Simulation summary

NH-functionalized TiN(111) with all sites of the next N plane taken by NH, (cyclopentadienyl)tris(dimethylamido)hafnium adsorbed, 0.93 nm² cell | r2SCAN+rVV10 (remark: not checked against measurements) | ΔE_ads for the molecularly adsorbed state (negative = stable): -0.94 eV